Computed values

Q: What does r2SCAN give for Ba4Pd4Te3Se (Imm2) ((010) biaxial strain, ε = +1%)?
A: The longest Te bond length in the first coordination shell is 2.767 Å and the out-of-plane strain normal to (010) is -0.763 %.

Q: What does r²SCAN+SOC give for MgLuCu3Ag (R3m)?
A: The mean atomic volume is 16.0 Å³ per atom.

Q: What does vdW-DF3-opt2 give for ordered Rb0.5Cs0.5O3 (Cmmm)?
A: The average DOS within approximately ±0.2 eV of the Fermi level is 1.474 states/eV per atom.

Q: What does PBEsol give for HfCdNAs (R-3m)?
A: The average DOS within approximately ±0.2 eV of the Fermi level is 0.391 states/eV per atom.